{"compound": "(110)-oriented CdF2 surface", "space_group": "P4_2/mnm", "system": "slab thickness = 14.5 Å", "method": "BEEF-vdW", "remark": "doubtful: it includes the strain energy of another functional's geometry", "surface formation energy [J/m2]": 0.44}
{"compound": "CsCl-type AlIr", "system": "Sc_Ir center, 1 in every 16 substituted", "method": "r2SCAN-L", "DOS within ~0.4 eV of EF [states/eV per atom]": 0.415}
{"compound": "CdSn4Te5", "space_group": "I4", "system": "(110) surface, 13.9 Å film", "method": "HSE06", "calculated VBM–CBM gap [eV]": 0.46}
{"compound": "CuRu5W2", "space_group": "Amm2", "method": "N12", "DOS within ~0.4 eV of EF [states/eV per atom]": 0.802}
{"compound": "(100)-oriented C2CaCoFe surface", "space_group": "I-4m2", "system": "slab thickness = 5.1 Å", "method": "HSE06", "DOS within ~0.2 eV of EF [states/eV per atom]": 0.238}
{"compound": "Cd2Hg3STe4", "space_group": "Cm", "system": "v_Te^× center (site 4 of 4), 30-atom cell, chemical potentials of the pure elements", "method": "r2SCAN", "E_f [eV]": 1.11}
{"compound": "orthorhombic SSn", "space_group": "Pnma", "system": "As_Sn center, 1 in every 16 substituted", "method": "SevenNet-l3i5 (machine-learned potential)", "ΔE_sub [eV]": 1.02}
{"compound": "MoPt2Ag", "space_group": "P4/mmm", "method": "OFR2", "DOS within ~0.2 eV of EF [states/eV per atom]": 0.572, "Fermi velocity averaged over the Fermi surface [10⁵ m/s]": 5.393}
{"compound": "InPtU", "space_group": "P-62m", "method": "LDA", "DOS within ~0.2 eV of EF [states/eV per atom]": 2.320, "spin polarization near the Fermi level [%]": 81.26, "largest local spin magnetic moment μ_spin [Bohr magnetons]": 1.885}
{"compound": "AgCaLaY", "space_group": "P4mm", "method": "r2SCAN", "DOS within ~0.2 eV of EF [states/eV per atom]": 1.243}
{"compound": "As4Ga3In", "space_group": "Pm", "system": "Al_Ga center (site 1 of 3), 1 in every 12 substituted", "method": "PBEsol", "ΔE_sub [eV]": -0.26}
{"compound": "(0001)-oriented Mo4Ti surface", "space_group": "R-3m", "system": "slab thickness = 13.6 Å", "method": "r2SCAN+rVV10", "calculated VBM–CBM gap [eV]": 0.00}
{"compound": "La4PoTe3", "space_group": "Pm-3m", "system": "neutral La vacancy (next to 6 Te), 32-atom cell", "method": "v2-sregTM", "DOS within ~0.4 eV of EF [states/eV per atom]": 0.656}
{"compound": "Cd2MgHg3Zn2S8", "space_group": "C2", "method": "PBEsol", "mh* (harmonic average over directions) [m0]": 0.236, "alloy formation enthalpy from the C2 parent compounds CdHg2ZnS4 and CdMg2ZnS4 [meV/atom]": -0.117}
{"compound": "AlInPSb", "space_group": "Cm", "system": "v_P^× center (site 1 of 4), 32-atom cell, chemical potentials of the pure elements", "method": "PBEsol", "E_f [eV]": 1.95}
{"compound": "(100)-oriented AgBaSi surface", "space_group": "Immm", "system": "slab thickness = 8.9 Å", "method": "r2SCAN", "work function φ [eV]": 3.07}
{"compound": "NSc3Zn", "space_group": "Imma", "system": "Mo_Sc center (13-fold site), doped with 16.7% molybdenum", "method": "vdW-DF-C09", "calculated E_LUMO − E_HOMO [eV]": 0.000}
{"compound": "RhTaO4", "space_group": "P2/c", "system": "(001) surface, 5.1 Å film", "method": "HSE06", "conduction band minimum below the vacuum level [eV]": 4.83}
{"compound": "NbRh3Ti2", "space_group": "P4/mmm", "method": "LDA", "remark": "doubtful: it includes the strain energy of another functional's geometry", "E_f [eV atom⁻¹]": -0.65}
{"compound": "CoPd2", "space_group": "Immm", "system": "(001) surface, 4.0 Å film", "method": "PBEsol+SOC", "surface formation energy [J/m2]": 2.12}
{"compound": "FeSi2", "space_group": "P4/mmm", "system": "Ca_Fe center, 1 in every 8 substituted", "method": "r2SCAN+rVV10", "DOS within ~0.4 eV of EF [states/eV per atom]": 0.298, "spin polarization near the Fermi level [%]": 40.54, "cell spin magnetic moment [Bohr magnetons]": 4.352, "largest local spin magnetic moment μ_spin [Bohr magnetons]": 0.908}
{"compound": "La2Se3", "space_group": "R-3c", "method": "HSE06", "calculated largest eigenvalue gap in the neighborhood of the Fermi level [eV]": 3.160, "calculated E_LUMO − E_HOMO [eV]": 3.160, "experimental value": "La2Se3 (I-43d): band gap 2.3 eV"}
{"compound": "Cd3Pb5Se4Sn2Te6", "space_group": "C2", "method": "r2SCAN", "crystallographic density Dx [g/cm^3]": 7.340, "average nearest-neighbour interatomic distance [Å]": 2.982, "a-axis lattice constant [Å]": 7.615, "lattice parameter b [Å]": 22.20, "unit-cell edge length c [Å]": 7.618, "angle β between the conventional lattice vectors a and c [deg]": 108.9}
{"compound": "Ba3P2O2Se6", "space_group": "P-3m1", "method": "PBEsol", "E_f [eV atom⁻¹]": -1.52}
{"compound": "AuCu3Eu2Ge4", "space_group": "C222", "method": "PBEsol", "atomic volume [Å³ per atom]": 17.8}
{"compound": "BNi2", "space_group": "I4/mcm", "system": "In_B center, 1 in every 8 substituted", "method": "r2SCAN+SOC", "DOS within ~0.4 eV of EF [states/eV per atom]": 0.688}
{"compound": "cubic BaSi2", "system": "N_Si center, 1 in every 32 substituted", "method": "MS-PBEl", "remark": "doubtful: it includes the strain energy of another functional's geometry", "ΔE_sub [eV]": 1.90}
{"compound": "pyrite-type O2Pb", "method": "r2SCAN", "E_f [eV atom⁻¹]": -0.93, "experimental value": "O2Pb (tetragonal, P42/mnm): formation enthalpy -277.4 kJ/mol, or -0.9584 eV/atom (298 K)"}
{"compound": "Hf3NbAl8", "space_group": "R3m", "system": "neutral Nb-on-Al antisite (site 2 of 4), 48-atom cell", "method": "PBEsol", "DOS within ~0.4 eV of EF [states/eV per atom]": 0.432}
{"compound": "(10-10)-oriented Al3Hf2Ti surface", "space_group": "P6_3/mmc", "system": "slab thickness = 4.6 Å", "method": "HLE17", "DOS within ~0.2 eV of EF [states/eV per atom]": 1.154}
{"compound": "BMg2Pd5Pt", "space_group": "I4mm", "method": "optB86b-vdW", "remark": "doubtful: it includes the strain energy of another functional's geometry", "E_f [eV atom⁻¹]": -0.61}
{"compound": "ClLi", "space_group": "F-43m", "system": "Pb_Li center, 1 in every 27 substituted", "method": "AM05", "remark": "doubtful: it includes the strain energy of another functional's geometry", "ΔE_sub [eV]": 4.48}